Computed values

Compound & Space group & Theory & g(EF) [per eV per atom] \\
\hline
HfVAl2 & P4/mmm, no. 123 & DFT (r2SCAN) & 0.44 \\
PdBi & Cmc21 & DFT (r2SCAN) & 0.41 \\
CaMg5In2 & Immm, no. 71 & DFT (r2SCAN) & 0.36 \\
Y3Ir8Cu & R3m & DFT (r2SCAN) & 0.82 \\
Sc7Rh2Te2 & Imm2, no. 44 & DFT (r2SCAN) & 0.74 \\
BaCoSb2 & Cmcm, no. 63 & r2SCAN+rVV10 & 0.49 \\
LaNi5H7 & P63mc & DFT (r2SCAN) & 0.31 \\
SrZn2 & Imma & DFT (r2SCAN) & 0.52 \\
CaYZnGa & F-43m & DFT (r2SCAN) & 0.38 \\
HfPd4Au3 & P4/mmm, no. 123 & DFT (r2SCAN) & 0.21 \\
SnBi2Se & P2_1/m, no. 11 & r2SCAN+rVV10 & 0.20 \\
CaGaGe3 & P2_1/m, no. 11 & DFT (r2SCAN) & 0.20 \\
Ca2Fe2Co3C4 & Fmmm, no. 69 & DFT (r2SCAN) & 0.16 \\
ThReBr & P-3m1, no. 164 & r2SCAN+rVV10 & 0.51 \\
Y2Cu2Se & R-3m, no. 166 & DFT (r2SCAN) & 0.56 \\
Y2Ag2Ga3 & Cmcm & DFT (r2SCAN) & 0.62 \\